melt-quenched amorphous La2O3-doped ZrO2 (5.3 mol% La2O3) / r²SCAN (remark: a learned potential made the glass) / static dielectric constant 24.3
amorphous W56Mo44 / r²SCAN (remark: a learned potential made the glass) / dens. 14.78 g cm⁻³ / average coordination number 13.0 / bond length (mean) 2.892 Å / per-atom formation energy 0.383 eV per atom
amorphous Hf54Si37Al9 oxide / r²SCAN (remark: a learned potential made the glass) / static dielectric constant 10.9
melt-quenched amorphous Si0.7B0.3O0.87N0.65 / r²SCAN (remark: a learned potential made the glass) / static dielectric constant 5.38